Computed values

Task: estimate the HSE06 result for Ag₃F₂ in I4/mmm, tetragonal.
Answer: calculated bandgap energy 2.98 eV